First-principles data

trigonal In2AlAs3 (P3m1), on the lattice of In2AlSb3 by PET-OMat-S (machine-learned potential) -> bulk modulus B0 16 GPa
YIn2N3 (C2/c), -4.5% biaxial strain in the (001) plane, other dimensions held by r2SCAN -> computed band gap 1.93 eV
orthorhombic CoFePt2Ni4 (Pmmm) by PET-OMat-S (machine-learned potential) -> bulk modulus B0 162 GPa
cubic ScZrPd4 (F-43m) by r2SCAN -> electronic DOS in a window of about ±0.2 eV centered on the Fermi energy 0.791 states/eV per atom
monoclinic ordered Hg0.5Zn0.5S0.625Se0.375 (Cm), +1% uniaxial strain along [100] by MACE-MPA-0 (machine-learned potential) -> strain energy per atom 0.459 meV atom⁻¹, uniaxial stress (+ tensile, − compressive) 0.597 GPa
monoclinic V6O13 (C2/m), -0.5% biaxial strain in the (001) plane by PBE -> first-shell O bond distance (max.) 2.086 Å, strain perpendicular to the (001) plane 0.513 %
α-Si3N4, -2.4% biaxial strain in the (0001) plane by r²SCAN+D3(BJ)-ATM -> total (electronic + ionic) dielectric constant 7.7 [measured: unstrained Si3N4 (α, P31c): static permittivity = 7.68 (CVD, at 35 GHz, density 3.15 g/cm3)]
hexagonal HfNb5N6 (P-6m2) by optB86b-vdW -> computed band gap 0.00 eV
TiB (Pnma) by PBE -> electronic DOS in a window of about ±0.2 eV centered on the Fermi energy 0.495 states/eV per atom
rhombohedral Ta4VC5 (R-3m), +1% biaxial strain in the (0001) plane by PET-OMat-S (machine-learned potential) -> atomic volume 10.9 Å^3/atom
trigonal ScGe2SbS5 (P3m1) by rev-vdW-DF2 -> crystal density 4.079 g/cc, average distance from each atom to its closest neighbor 2.628 Å, cell parameter a 3.808 Å, c 15.31 Å, mean distance between the S site and its first-shell neighbors 2.705 Å
monoclinic Li6S2HI (C2), +3% biaxial strain in the (001) plane by PBEsol -> electron band mass 0.46 m0
monoclinic In4GaNSb4 (Cm) by MACE-MPA-0 (machine-learned potential) -> heat of formation -0.01 eV per atom
orthorhombic FeCoPdAu (Pmmm) by PBE -> net magnetic moment μ 1.29 Bohr magnetons per atom
trigonal AlGa2N3 (P3m1) by r2SCAN -> Debye temperature ΘD from the average sound velocity 707.6 K
orthorhombic In2GaP3 (Imm2), -1.6% uniaxial strain along [010] by PBEsol -> cell parameter a 4.044 Å, unit-cell parameter b 11.95 Å, c 5.790 Å, crystal density 4.655 g/cc, average distance from each atom to its closest neighbor 2.414 Å, d_min(In–first shell) 2.527 Å